Computed values

When a C atom (in C16H40N4Ta; bonded to N and 3 C) of reacted Ta(NtBu)(NEt2)3 (turned into C16H40N4Ta (with H from the slab, on O)) on OH-terminated m-HfO2(-111) (terminal OH: 2.3 nm⁻², bridging OH: 2.3 nm⁻²) (coverage 0.57 per nm²) is calculated with r²SCAN ΔSCF on r²SCAN+rVV10 geometries (remark: its lab check passed, but had no case like this; other products may be lower), the core-level C 1s binding energy (from the vacuum level of the adsorbate-free surface, calibrated to one measured line) is 290.74 eV.
When a C atom (in C8H19N2Si; bonded to N and 3 C; one of 2 alike) of reacted SiH2(NHtBu)2 (split into C8H19N2Si (on N and Si), H (on Si) and 2 × H (on N)) on bare β-Si3N4(0001) (coverage 0.67 per nm²) is calculated with PBEsol ΔSCF on r²SCAN+rVV10 geometries (remark: its lab check passed, but had no case like this; the surface is metastable, as it has a lower form; other products may be lower), the core-level C 1s binding energy (from the vacuum level of the adsorbate-free surface, calibrated to one measured line) is 291.61 eV.
When a C atom (bonded to 3 H and N; one of 6 alike) of intact adsorbed SiH(NMe2)3 on dried a-SiO2 with strained, exposed Si atoms and 1.4 free OH groups per nm² (coverage 0.69 per nm²) is calculated with r²SCAN ΔSCF on r²SCAN+rVV10 geometries (remark: its lab check passed, but had no case like this; one small patch, and a learned potential made the glass; the surface is metastable, as it has a lower form; at best metastable, as a reacted form is lower), the core-level C 1s binding energy (from the vacuum level of the adsorbate-free surface, calibrated to one measured line) is 292.03 eV.